We ran r2SCAN on Nb₃AsP₂ (#8) (Cm order with 50% unlike pairs) (remark: doubtful: it includes the strain energy of another functional's geometry) and found that its E_f is -1.0 eV atom⁻¹.
When ZrTi7N4 (Cm) (+1% biaxial strain in the (001) plane) is calculated with GFN1-xTB (tight binding) (remark: doubtful: it relaxed to a cell whose proportions differ from the given one's by over 8%), the energy difference ΔE with respect to the unstrained lattice is 2.943 meV atom⁻¹ and the mean in-plane stress σ_∥ (positive = tensile) is 3.176 GPa.
When RuRhAl (Pmmm) is calculated with PBEsol, the density of states within about 0.2 eV of the Fermi energy is 1.261 states/eV per atom, the average v_F is 3.043 10⁵ m/s, the spin polarisation near the Fermi level is -2.53 % and the maximum site-projected spin moment is 0.417 μ_B.
When ordered In₀.₂Ga₀.₈N (#160) (-3% biaxial strain in the (0001) plane) is calculated with LDA, the hole effective mass (harmonic mean over directions) is 0.478 m₀ and the mean in-plane stress σ_∥ (positive = tensile) is -13.38 GPa.